Computed values

crystal; space group; case; method; remark; result
an N vacancy with added F near the interface of pseudomorphic Al0.25Ga0.75N on GaN(0001); -; 1.6 Å into the GaN from interface 1, the Ga face, (0001), of GaN against Al0.25Ga0.75N; r2SCAN; "one site in one model; not checked against measurements"; "binding energy (positive if bound) relative to interstitial F 5.1 Å into the GaN (Fermi level at the VBM of GaN) 5.74 eV; binding energy (positive if bound) relative to interstitial F 5.1 Å into the GaN (Fermi level at mid-gap of GaN) 4.36 eV; binding energy (positive if bound) relative to interstitial F 5.1 Å into the GaN (Fermi level at the CBM of GaN) 2.55 eV"
two-atom system of uncharged Sr and Cd in free space; -; lowest electronic state found, head-on collision, by centre-of-mass energy; scalar-relativistic LDA; not checked against measurements; "r_min at 1000 eV 0.682 Å; r_min at 3000 eV 0.480 Å"
gas-phase reaction Nb2(CH3O)10 → 2 Nb(CH3O)5; -; -; rev-vdW-DF2//PBE0-D3(BJ); not checked against measurements; heat of dissociation at 298 K 122.3 kJ/mol
non-crystalline In–Ga–Zn oxide with [In]:[Ga]:[Zn] = 5:1:6; -; "Zn atom (bonded to 4 O; 2.82 Å from the defect) at interstitial H (charge +1; as a hydroxyl; nearest metals Zn at 2.6 Å, Ga at 2.7 Å, Zn at 2.8 Å, Zn at 2.8 Å and In at 2.9 Å)"; r2SCAN; "such values missed their lab check; a learned potential made the glass"; "⁶⁷Zn C_Q 15.4 MHz; asymmetry ηQ of the quadrupole coupling tensor 0.33"
single layer of In2S3 adopting an α-In2Se3-type lattice; -; at -2% biaxial strain, uniform polarization reversal at fixed lattice; PBEsol; "not checked against measurements; rough"; barrier out of a deeper well on the path 101 meV per 5-atom cell
anatase titanium dioxide; I4_1/amd, No. 141; Bi substituting for Ti (Bi_{Ti}), with the pure elements as reservoirs; rev-vdW-DF2 with HSE06 band edges; not checked against measurements; "energy of defect formation with the Fermi level at the gap centre 7.46 eV; stable charge state q at midgap EF 1 e"
two-atom system of uncharged Mn and Br in free space; -; lowest electronic state found, classical scattering by the repulsive part of the potential, by centre-of-mass energy; scalar-relativistic LDA; not checked against measurements; "momentum transfer cross-section σmt at a collision energy of 100 eV 3.78 Å²; momentum transfer cross-section σmt at a collision energy of 300 eV 2.36 Å²; momentum transfer cross-section σmt at a collision energy of 1000 eV 1.25 Å²; momentum transfer cross-section σmt at a collision energy of 3000 eV 0.622 Å²"
the gas-phase dissociative ionization e⁻ + triaz → (CH3)2CHNNN⁺ + iPr + 2 e⁻; -; parent molecule: the neutral radical of the 1,3-diisopropyltriazenido ligand; B2GP-PLYP-D3(BJ)//ωB97X-D3(BJ); not checked against measurements; thermodynamic threshold energy at 0 K 9.83 eV